gaseous SnEt3Cl, name: chlorotriethyltin by ωB97M-V//ωB97X-D3(BJ) => Sn-centred 5p character of the orbital holding the additional electron in the structurally relaxed anion 42 %, Sn-centred 5s character of the orbital holding the additional electron in the structurally relaxed anion 18 %, C-centred 2p character of the orbital holding the additional electron in the structurally relaxed anion 14 %, Cl-centred 3p character of the orbital holding the additional electron in the structurally relaxed anion 14 %, RMS radius of the excess-electron orbital in the relaxed anion 2.2 Å